Simulation summary

We ran rev-vdW-DF2 on an ordered monolayer of the carboxylic acid C5H10O2 (R-COOH → RCOO* + ½ H2, R = butyl) on bare Ru(0001) substrate (coverage 3.97 molecules nm⁻², 1 per surface cell) (remark: this kind of calculation missed its lab check; such tilts were far too large) and found that its cant angle of the chains from the surface normal is 54 degrees. We ran rev-vdW-DF2 on an ordered monolayer of the phosphonic acid C4H11O3P (R-PO(OH)2 → RPO3H* + ½ H2, R = butyl) on bare Cu(100) substrate (coverage 3.94 molecules nm⁻², 1 per surface cell) (remark: this kind of calculation missed its lab check; such tilts were far too large) and found that its cant angle of the chains from the surface normal is 48 degrees. When an ordered monolayer of the carboxylic acid C13H10O2 (R-COOH → RCOO* + H*, R = biphenyl-4-yl, H* on a surface anion) on bare anatase TiO2(101) slab (coverage 2.58 molecules nm⁻², 1 per surface cell) is calculated with rev-vdW-DF2 (remark: this kind of calculation missed its lab check; such tilts were far too large), the cant angle of the chains from the surface normal is 51 degrees. We ran rev-vdW-DF2 on an ordered monolayer of the sulfonic acid C8H18O3S (R-SO3H → RSO3* + H*, R = octyl, H* on a surface anion) on adsorbate-free α-Al2O3(0001) (coverage 5.11 molecules nm⁻², 1 per surface cell) (remark: this kind of calculation missed its lab check; such tilts were far too large) and found that its cant angle of the chains from the surface normal is 32 degrees.